Simulation summary

Crystal; System; Theory; Remark; Result
amorphous InGaZnO4 cooled from the melt at 270 K/ps; "O atom (bonded to 2 In and 1 Ga; 3.27 Å from the defect) at interstitial H (charge +1; as a hydroxyl; nearest metals Zn at 2.6 Å, Zn at 2.6 Å, Zn at 2.7 Å, In at 2.9 Å and Ga at 3.1 Å)"; HSE06 on r2SCAN geometries; "such values missed their lab check; a learned potential made the glass"; quadrupole coupling C_Q of ¹⁷O 4.34 MHz
amorphous In-Zn oxide (In:Zn = 1:5); O atom (bonded to 4 Zn at 1.95 to 2.04 Å) (the higher in coupling of 2 such), defect-free, quenched sample 1; HSE06 on r2SCAN geometries; "such values missed their lab check; a learned potential made the glass"; quadrupole coupling C_Q of ¹⁷O 2.90 MHz
amorphous ternary oxide containing indium and zinc in a mole ratio of 5 to 1; O atom (bonded to 4 In at 2.11 to 2.38 Å), quenched structure 1, no defects; LAK on r2SCAN geometries; "such values missed their lab check; a learned potential made the glass"; quadrupole coupling C_Q of ¹⁷O -2.17 MHz
amorphous In-Ga-Zn oxide (In:Ga:Zn = 5:1:3); O atom (bonded to 2 In and 2 Zn at 1.99 to 2.23 Å) (the lower in coupling of 2 such), defect-free, quenched sample 4; r2SCAN meta-GGA; "such values missed their lab check; a learned potential made the glass; the sign means little, as η is near 1"; "quadrupole coupling C_Q of ¹⁷O -2.63 MHz; field-gradient asymmetry η 0.93"